With PBEsol+DMFT at 600 K, we obtain for Cs2CuHg2O4 in C2/c, no. 15 (double counting: following, kelvin: 600) a smaller of the magnetic-ion shares of the valence and conduction band edge states in DMFT, taken as 0 when no gap exists or a wide band sets it of 39 %.
Calculations on Bi2CuLa in P4/nmm, no. 129 (compare: mixture) with DFT-LDA yield a volume in the local-density approximation of 24.99 Å³/atom and an energy of formation ΔE_f (DFT-LDA) of -0.585 eV/atom.